| crystal | system | theory | remark | minimum energy thermochemically required for the reaction at 0 K [eV] |
|---|---|---|---|---|
| the gas-phase dissociative ionization e⁻ + SiHFClI → SiHClI⁺ + F + 2 e⁻ | - | r2SCAN-D4//ωB97X-D3(BJ) | not checked against measurements | 13.99 |
| electron-impact fragmentation of SO2H2 gas into the cation S(O)H2⁺ and the atomic anion O⁻ | - | PBE0-D3(BJ)//ωB97X-D3(BJ) | not checked against measurements | 12.90 |
| gas-phase dissociative ionization e⁻ + GeMe2(iPr) → GeMe2 + iPr⁺ + 2 e⁻ | - | r2SCAN-D4//ωB97X-D3(BJ) | not checked against measurements; a structure keeps a stray imaginary mode | 9.14 |
| gas-phase dissociative ionization e⁻ + BH3(SMe2) → BH2(SMe2) + H⁺ + 2 e⁻ | - | CCSD(T)//ωB97X-D3(BJ) | not checked against measurements | 17.63 |
| gas-phase dissociative ionization e⁻ + AsH2(SMe) → AsH(SMe) + H⁺ + 2 e⁻ | - | CCSD(T)//ωB97X-D3(BJ) | not checked against measurements | 16.45 |
| the gas-phase ion-pair formation e⁻ + Al(EtCp) → Al⁺ + EtCp⁻ + e⁻ | - | r2SCAN-D4//ωB97X-D3(BJ) | not checked against measurements | 8.39 |
| gas-phase dissociative electron attachment e⁻ + Ti(NH2)(NMe2)2 → Ti(NH2)(NMe2)⁻ + NMe2 | - | ωB97M-V//ωB97X-D3(BJ) | not checked against measurements | 3.14 |
| gas-phase dissociative electron attachment e⁻ + ZnCl(OPh) → Zn(OPh) + Cl⁻ | - | r2SCAN-D4//ωB97X-D3(BJ) | not checked against measurements | 0.82 |
| fragmentation of a free NH molecule into N⁺ + H⁻ by inelastic electron scattering | - | r2SCAN-D4//ωB97X-D3(BJ) | not checked against measurements | 17.55 |
| gas-phase dissociative electron attachment e⁻ + SnMe2I2 → SnMe2I⁻ + I | - | B2GP-PLYP-D3(BJ)//ωB97X-D3(BJ) | not checked against measurements | 0.41 |
| gas-phase dissociative ionization e⁻ + GeMe(OMe) → GeMe + OCH3⁺ (rearranged) + 2 e⁻ | - | ωB97M-V//ωB97X-D3(BJ) | not checked against measurements | 10.99 |
| gas-phase dissociative ionization e⁻ + ZrEtCl3 → ZrEtCl2⁺ + Cl + 2 e⁻ | - | ωB97M-V//ωB97X-D3(BJ) | not checked against measurements | 11.85 |
| gas-phase ion-pair formation e⁻ + ZnCpMe → ZnCp⁺ + CH3⁻ + e⁻ | - | ωB97M-V//ωB97X-D3(BJ) | not checked against measurements | 10.50 |
| CH2I⁺ formation from gas-phase CH2FI (e⁻ + CH2FI → CH2I⁺ + F + 2e⁻) | - | CCSD(T)//ωB97X-D3(BJ) | - | 12.82 |
| gas-phase dissociative electron attachment e⁻ + TaCl4(dmp) → TaCl4 + dmp⁻ | dmp: 3-dimethylaminopropyl | B2GP-PLYP-D3(BJ)//ωB97X-D3(BJ) | not checked against measurements | 3.51 |
| gas-phase dissociative electron attachment e⁻ + CoCl2(SMe2) → CoCl(SMe2) + Cl⁻ | - | B2GP-PLYP-D3(BJ)//ωB97X-D3(BJ) | not checked against measurements | -0.24 |